hexagonal GeSb4Te7 by HSE06 -> calculated Eg (direct) 0.553 eV
K4Cd4As2BiSb in I4mm by r²SCANh -> calculated Eg (direct) 0.825 eV
Pb4Sr2I11Br in Pm, monoclinic by vdW-DF-C09 -> calculated Eg (direct) 2.274 eV
C10H6O6 in C2/c, monoclinic by HISS -> calculated Eg (direct) 3.558 eV